Calculated properties

La2GeI2 (P-3m1), sheet, 2 layers / HSE06+D3(BJ) / effective mass of electrons 0.27 m0